Crystal & Space group & System & Functional & Remark & Result & experiment \\
\hline
Co3Ni2 & P4/mmm & +1.5% biaxial strain in the (110) plane & DFT (r2SCAN) & - & net magnetic moment μ 1.38 μB/atom & unstrained Co0.6Ni0.4 (alloy, Fm-3m): saturation moment per atom 1.33 μB \\
Pb3Zn4S3Te4 & R3m & - & DFT (r2SCAN) & - & cell volume per atom 30.5 A^3/atom & - \\
SrGa₂PtO₆ & #148 & - & DFT (PBEsol) & - & 193 nm extinction coefficient 1.346 & - \\
AgGaSeSO₈ & #12 & 0% unlike-species pairs, C2/m ordering & DFT (PBEsol) & - & energy at which optical absorption first reaches 10 per micrometre 4.045 eV; 589 nm reflectivity 12.01 %; refractive index at a wavelength of 589 nm 2.055; 589 nm extinction coefficient 0.092; refractive index at a wavelength of 193 nm 2.008; 193 nm extinction coefficient 0.475 & - \\
C₂₂H₁₂N₂O₂S & #2 & pressure: 1 GPa & HSE06+D3(BJ) & doubtful & reciprocal of the direction-averaged inverse hole effective mass 5.512 mₑ & - \\
Pd₆AuPt & #123 & - & DFT (PBEsol) & - & density of electronic states g(E) within roughly 0.2 eV on either side of the Fermi level 1.818 states/eV per atom; polycrystalline shear modulus in the Voigt-Reuss-Hill approximation 55.88 GPa; modulus of elasticity (Hill average) 154.1 GPa; elastic stiffness c11 252.9 GPa; elastic stiffness c12 191.8 GPa; elastic stiffness c13 189.4 GPa & - \\
Ba₄Sr₆PdPt & #47 & - & BEEF-vdW & - & density of electronic states g(E) within roughly 0.4 eV on either side of the Fermi level 1.027 states/eV per atom & - \\
V₂CoGa & #71 & - & DFT (PBEsol) & - & ΔH_f -0.27 eV/atom & - \\
chalcopyrite copper gallium disulfide & - & +1.5% uniaxial strain parallel to [100] & hybrid DFT (HSE06) & - & calculated smallest direct gap 2.166 eV; reciprocal of the direction-averaged inverse hole effective mass 0.507 mₑ; E(ε) − E(0) 0.790 meV per atom; applied uniaxial stress (σ > 0 for tension) 0.985 GPa & unstrained CuGaS2 (chalcopyrite, I-42d): band gap 2.44 eV, hole mass 0.69 m_e \\
CrMn₂Pd & #225 & - & DFT (PBEsol) & doubtful & lattice parameter a 5.945 Å; mass density 8.482 g cm⁻³; nearest-neighbor distance averaged over all atoms 2.574 Å & - \\
TaCu5 & C2/m & - & SOGGA & - & cell volume per atom 12.4 A^3/atom & - \\
AgPbSeF & P4/nmm & +1% biaxial strain in the (001) plane & r2SCAN+rVV10 & - & calculated smallest direct gap 1.880 eV & - \\